Computed values

Within r2SCAN+rVV10 on r2SCAN geometries, a-SiO<sub>2</sub> (low density) containing one interstitial Mo atom (Fermi level at the middle of the band gap) (remark: not checked against measurements; the glass is a bond-switching model; a higher charge may be more stable) is found to have a most stable charge state of 1 e.

Within HSE06 on r2SCAN geometries, an extra Sc atom in amorphous Si2N2O (Fermi level at mid-gap) (remark: not checked against measurements; a learned potential made the glass; the guest binds to a flaw of the glass in some cells) is found to have a most stable charge state of 1 e.